| crystal | symmetry | theory | remark | energy of mixing from BeS and ZnS in the F-43m structure [meV/atom] |
|---|---|---|---|---|
| BeZn3S4 | P-43m | HSE06 | doubtful: it includes the strain energy of another functional's geometry | 24.12 |